crystal, symmetry, method, result
CuOsF6, P-1, r²SCAN+U, occupation n_3d per Cu atom 9.2; centre of gravity of the occupied Cu 3d states with respect to the top of the valence band -4.10 eV; occupation n_5d per Os atom 5.3; centre of gravity of the occupied Os 5d states with respect to the top of the valence band -4.25 eV; occupation n_2p per F atom 5.6; centre of gravity of the occupied F 2p states with respect to the top of the valence band -5.84 eV
CoOF3, No. 12, r²SCAN+U+rVV10, occupation n_3d per Co atom 6.7; centre of gravity of the occupied Co 3d states with respect to the top of the valence band -5.03 eV; occupation n_2p per O atom 3.7; centre of gravity of the occupied O 2p states with respect to the top of the valence band -4.70 eV; occupation n_2p per F atom 5.6; centre of gravity of the occupied F 2p states with respect to the top of the valence band -3.07 eV
SrPt2SnSi, P4/nmm, DFT (r2SCAN), occupation n_3p per Si atom 3.0; barycentre of the filled part of the Si 3p band referenced to the Fermi energy -4.08 eV
C9H12O8Zn, P-1, r²SCAN+rVV10, occupation n_2p per O atom 4.8; centre of gravity of the occupied O 2p states with respect to the top of the valence band -4.22 eV
Ga2Rh4NiY, No. 123, DFT (r2SCAN), occupation n_4d per Y atom 2.2; barycentre of the filled part of the Y 4d band referenced to the Fermi energy -3.14 eV; occupation n_3d per Ni atom 8.6; barycentre of the filled part of the Ni 3d band referenced to the Fermi energy -2.16 eV; occupation n_4d per Rh atom 8.4; barycentre of the filled part of the Rh 4d band referenced to the Fermi energy -2.55 eV
C12H16CdN2O10, No. 2, r²SCAN+rVV10, occupation n_2p per C atom 2.6; centre of gravity of the occupied C 2p states with respect to the top of the valence band -5.29 eV; occupation n_2p per O atom 4.9; centre of gravity of the occupied O 2p states with respect to the top of the valence band -3.81 eV
KCaCl3, Cmcm, r²SCAN+rVV10, occupation n_3p per K atom 6.0; centre of gravity of the occupied K 3p states with respect to the top of the valence band -11.01 eV; occupation n_3p per Cl atom 5.8; centre of gravity of the occupied Cl 3p states with respect to the top of the valence band -0.98 eV
Ti8C4Bi, No. 12, DFT (r2SCAN), occupation n_6p per Bi atom 3.7; barycentre of the filled part of the Bi 6p band referenced to the Fermi energy -3.77 eV
BaB4O7, Pnma, DFT (r2SCAN), occupation n_5p per Ba atom 5.9; centre of gravity of the occupied Ba 5p states with respect to the top of the valence band -10.01 eV; occupation n_2p per B atom 1.1; centre of gravity of the occupied B 2p states with respect to the top of the valence band -6.01 eV; occupation n_2p per O atom 5.0; centre of gravity of the occupied O 2p states with respect to the top of the valence band -3.45 eV
CuCaN, No. 63, DFT (r2SCAN), occupation n_3d per Cu atom 9.6; centre of gravity of the occupied Cu 3d states with respect to the top of the valence band -3.08 eV; occupation n_2p per N atom 4.7; centre of gravity of the occupied N 2p states with respect to the top of the valence band -3.03 eV
Rh4RuFeSc2B2, No. 127, DFT (r2SCAN), occupation n_4d per Rh atom 8.3; barycentre of the filled part of the Rh 4d band referenced to the Fermi energy -3.09 eV; occupation n_2p per B atom 2.5; barycentre of the filled part of the B 2p band referenced to the Fermi energy -4.35 eV
InYBr4, No. 12, r²SCAN+rVV10, occupation n_4d per Y atom 1.7; occupation n_5s per In atom 1.9; centre of gravity of the occupied In 5s states with respect to the top of the valence band -2.29 eV; occupation n_5p per In atom 0.8; occupation n_4p per Br atom 5.4; centre of gravity of the occupied Br 4p states with respect to the top of the valence band -2.60 eV